DFT results

AM05 run on AuO (space group P21/c) (remark: doubtful: the gap is so narrow that the bands may be crossed or inverted) finished: calculated energy band gap = 0.13 eV
PBEsol run on hexagonal CNaO5Pu (space group P63/mmc, #194), ε_biax = +3.6% in the (11-20) plane, all other strains zero finished: calculated energy band gap = 0.66 eV